DFT results

Within DFT-r2SCAN, Si impurity at the Σ5 (310)[001] symmetric tilt grain boundary in face-centered cubic Al (one impurity atom per 1.01 nm²) (remark: not checked against measurements) is found to have a surface binding energy of the solute relative to a substitutional site in bulk Al, negative for binding, for the site inherited from the cleaved boundary of -0.54 eV.